compound  symmetry  system  method  remark  work function Φ [eV]
HfTi<sub>2</sub>CN<sub>2</sub>  #139  (110) slab, film thickness 6.6 Å  r2SCAN  -  2.9
niobium(IV) sulfide  #164  freestanding sheet, 4 layers thick  PBE+D3(BJ)  -  5.4
manganese diselenide  -  (001) surface slab, approximately 9 Å thick, with Te on the outermost Se sites  r2SCAN  -  4.7
L12 Ag<sub>3</sub>Mg  -  (111) slab, film thickness 9.4 Å  LDA  doubtful  4.7
FeB-type manganese monoboride  #62  (001) slab, film thickness 8.2 Å  r2SCAN  doubtful  4.6
NiCoFe<sub>2</sub>B<sub>2</sub>  #42  (110) slab, film thickness 5.3 Å  LDA  -  5.0
PbNa  #123  (110) slab, film thickness 9.5 Å  PBE+SOC  -  2.7
RhRu<sub>5</sub>  #12  (100) slab, film thickness 13.1 Å  r2SCAN  -  5.2